Q: What does r2SCAN on r2SCAN+rVV10 geometries give for an F atom (in F4Mo; bonded to Mo, and to Ta of the surface; one of 2 alike) of reacted MoF6 (split into F4Mo (on Ta) and 2 × F (on Ta)) on bare θ-TaN(0001), ending in Ta (adsorbed at an areal density of 1.12/nm²) (remark: the surface is metastable, as it has a lower form; other products may be lower)?
A: The net Bader charge of the fluorine atom in the ground state is -0.71 e, the final-state partial charge on F from Bader analysis, including the charge of the core hole is -0.05 e, the core-hole-induced increase in the adsorbate's Bader electron count (overestimates CT) is 0.60 and the difference between the highest and lowest initial-state F 1s shifts of like atoms is 0.08 eV.

Q: What does r2SCAN on r2SCAN+rVV10 geometries give for an F atom (bonded to 2 Cu of the surface) of reacted NF3 (split into NO (with O from the slab, with no bond to the surface) and 3 × F (on Cu)) on pristine Cu2O (111) facet (adsorbed at an areal density of 0.81/nm²) (remark: another termination may be more stable; the surface is metastable, as it has a lower form; includes a rearrangement of the slab; other products may be lower)?
A: The net Bader charge of the fluorine atom in the ground state is -0.66 e.